ordered Mg0.125Zn0.875Se [F-43m], Y(Mg), ordered alloy, under the most favorable growth conditions for the defect, Δμ_Y = -2.95 eV and Δμ_Mg = -1.24 eV relative to the elemental phases
functional: r²SCAN with HSE06 band edges
remark: not checked against measurements
defect formation energy at the valence band maximum (q = +1): -0.30 eV
defect formation energy at the valence band maximum (q = -1): 5.30 eV
formation energy (E_F = E_g/2): 0.95 eV